CrMoTaC [No. 129] / r2SCAN / energy of formation -0.30 eV per atom
wurtzite AlN [P63mc] / diffusion Monte Carlo on cohesion (with LDA's fixed nodes) / cohesive energy by diffusion Monte Carlo 5.83 eV per atom [experiment: cohesive energy 266 kcal/mol (atomization energy per formula unit)]
Al9P [No. 36], spin-paired calculation / r2SCAN / density 2.64 g/cm³ / cohesive energy 3.62 eV/atom / states at Fermi level 0.329 per eV per atom
FeMn [No. 123] / LDA / magnetisation with spins free to turn 0.61 T / lead of the lowest order, collinear or not, over parallel spins 206 meV per magnetic atom